Calculated properties

DFT (PBEsol) predicts that trigonal Al$_{2}$TeO$_{6}$ (P-31m, trigonal) has a volume of 9.3 Å3/atom.

HSE06 hybrid DFT gives Al4GaInN2P4 (Cm) a volume of 17.5 Å3/atom.

DFT (PBEsol) gives orthorhombic Ba$_{3}$Ge$_{2}$Si$_{2}$ (Immm, orthorhombic) (under biaxial strain of +0.75% in the (001) plane) a volume of 28.8 Å3/atom.

mBEEF predicts that tetragonal ZrIr$_{2}$Co (P4/mmm, tetragonal) (under biaxial strain of -3.6% in the (100) plane) has a volume of 13.6 Å3/atom.

r2SCAN+D3(BJ) predicts that trigonal Hf$_{2}$SnSe$_{6}$ (P-31m, trigonal) has a volume of 25.8 Å3/atom.

DFT-LDA gives rhombohedral In$_{2}$Ga$_{2}$NSb$_{3}$ (R-3m, rhombohedral) a volume of 21.0 Å3/atom.

HSE06 hybrid DFT predicts that tetragonal Ca$_{2}$HfO$_{4}$ (I4/mmm, tetragonal) (external pressure of 15 GPa) has a volume of 12.9 Å3/atom.

GFN1-xTB (tight binding) gives rhombohedral Al$_{2}$PAs (R3m, rhombohedral) (under biaxial strain of -1.6% in the (10-10) plane) a volume of 21.0 Å3/atom.

MACE-MPA-0 (machine-learned potential) predicts that orthorhombic Ba$_{3}$Ga$_{2}$Ge$_{2}$ (Immm, orthorhombic) has a volume of 31.3 Å3/atom.

r2SCAN+rVV10 gives monoclinic Sn$_{4}$Se$_{3}$SC$_{4}$N$_{4}$F$_{4}$ (Pm, monoclinic) (under biaxial strain of +1.5% in the (001) plane) a volume of 20.3 Å3/atom.

MACE-MPA-0 (machine-learned potential) gives rhombohedral InGaMgO$_{4}$ (R3m, rhombohedral) a volume of 12.1 Å3/atom.

MACE-MPA-0 (machine-learned potential) predicts that CMoN3Zr3 (P4/mmm) has a volume of 11.8 Å3/atom.